DFT results

According to LAK on r²SCAN geometries, an In atom (bonded to 5 O; 3.74 Å from the defect) at interstitial H (charge -1; as H on metal; nearest metals In at 1.7 Å, Zn at 2.5 Å, Ga at 2.7 Å, Ga at 2.7 Å and Ga at 3.6 Å) in non-crystalline InGaZnO₄ formed by cooling at 3 kelvin per picosecond (remark: such values missed their lab check, which had only other elements; a learned potential made the glass; usually not the lowest form at this charge; includes a lasting rearrangement of the glass) has a quadrupole coupling C_Q of ¹¹⁵In of 296 MHz.